The (102) surface of YFe2Al2C [P4/mmm] (no spin) was studied in PBEsol, where its work function equals 4.43 eV. AlZr2Se6 [P3m1] was studied in r²SCAN+rVV10, where its density ρ equals 5.08 g/cm³, its energy relative to competing phases equals 35 meV atom⁻¹, its atomization energy per atom equals 4.85 eV/atom and its electronic density of states at the Fermi level N(EF) equals 0.02 per eV per atom. half-Heusler copper manganese antimonide was studied in r2SCAN, where its formation enthalpy equals -0.13 eV/atom. Within r²SCAN+U, Cu3VO3 [P-3] is found to have a net magnetic moment μ of 0.00 Bohr magnetons per atom. AuBO2 [P2_1/c] (spin polarization neglected) was studied in r²SCAN+rVV10, where its computed energy gap equals 1.36 eV. Mn2FeGa [Cmcm] was studied in r2SCAN, where its B0 equals 113 GPa. TiTcO4 [I4_1md] was studied in r2SCAN, where its energy relative to competing phases equals 10 meV atom⁻¹. ScTa6Ge [Cmcm] was studied in r2SCAN, where its formation enthalpy equals -0.22 eV/atom. Within r2SCAN, the (11-23) surface plane of Ta2Co3Ni [R-3m] is found to have a work function of 4.52 eV. Within r2SCAN, LaGa3O3 [Pc] is found to have a density ρ of 6.68 g/cm³, an energy relative to competing phases of 95 meV atom⁻¹, an atomization energy per atom of 5.02 eV/atom and an electronic density of states at the Fermi level N(EF) of 0.10 per eV per atom. MoFe3Al8 [P4/mmm] was studied in r2SCAN, where its cell volume per atom equals 13.4 Å^3/atom. Within HSE06, Li3Ba2SrBi3 [P6_3/mcm] is found to have a computed energy gap of 1.11 eV. Within r2SCAN, In4Si [R-3m] is found to have a cell volume per atom of 26.2 Å^3/atom. CuMg4V2O10 [P1] was studied in HSE06, where its cell volume per atom equals 11.0 Å^3/atom. Pd8Pb [I4/mmm] was studied in r2SCAN, where its B0 equals 168 GPa. Within r²SCAN+rVV10, CuMnOSe [P-3m1] is found to have a cell volume per atom of 15.5 Å^3/atom. MnAlZrO5 [Cmc21] was studied in HSE06, where its computed energy gap equals 3.48 eV. The (201) surface plane of Mg4NiMn3O8 [C222] was studied in r²SCAN+U, where its surface energy σ equals 1.82 J/m^2. NaLi3Bi2 [P-3m1] was studied in optB86b-vdW, where its cell volume per atom equals 25.1 Å^3/atom. Cu2ZnO4 [I4_1/amd] was studied in r²SCAN+U, where its formation enthalpy equals -0.88 eV/atom. Within r2SCAN, AgScS2 [C2] is found to have a cell volume per atom of 19.8 Å^3/atom. Ca2Cu5N3 [Amm2] was studied in r2SCAN, where its formation enthalpy equals -0.34 eV/atom. Within PBEsol+DMFT at 600 K with a fixed double counting, paramagnetic, FePd2Se2 [Ibam] (double counting: fixed, bands: pbesol, kelvin: 600) is found to have a paramagnetic DMFT band gap of 0.0 eV, a DMFT mass enhancement of 1.68, a DMFT Sommerfeld coefficient per mole of formula units of 9.3 mJ/(mol K²), a maximum persistent local magnetic moment along one axis in the paramagnetic state (DMFT) of 0.62 Bohr magnetons and a largest equal-time local moment ⟨m_z²⟩^(1/2) from dynamical mean-field theory (DMFT) of 1.90 Bohr magnetons. FeCoGe2 [P-3m1] was studied in r2SCAN, where its B0 equals 129 GPa.